{"formula": "baddeleyite (zirconium dioxide)", "case": "N at the O position, charge +2, spin 1/2, on the O site with 3 Zr at a mean 2.09 Å, about C1 symmetry, nucleus: Zr with 7 O at 2.03 to 2.29 Å, 3.12 Å from the atom with the most spin", "xc": "DD-PBE0 on HSE06 geometries", "remark": "the isotropic part lacks core polarization", "axial hyperfine parameter b of ⁹¹Zr (defined by A∥ = a + 2b) [MHz]": -3.06}
{"formula": "HZO", "sg": "Pc", "case": "pair made of a vacant O site and Al at the Hf position, polar orthorhombic phase, Hf and Zr in alternate (001) planes, charge 0, spin 1/2, on the O site with 2 Hf and 2 Zr at a mean 2.19 Å, about C1 symmetry, nucleus: Zr with 6 O at 2.03 to 2.26 Å, 3.52 Å from the atom with the most spin", "xc": "HSE06", "remark": "hardly checked against measurements for such a metal; the orbital term is left out, and may be large; the isotropic part lacks core polarization", "axial hyperfine parameter b of ⁹¹Zr (defined by A∥ = a + 2b) [MHz]": -12.9}